orthorhombic ScGeSe3 in #36 / r2SCAN / electronic density of states near the Fermi level (within about 0.2 eV) 0.232 states/eV per atom
tetragonal ZrTiZn in #129, constrained to the ZrTiCu lattice / r²SCAN-L / electronic density of states near the Fermi level (within about 0.2 eV) 1.062 states/eV per atom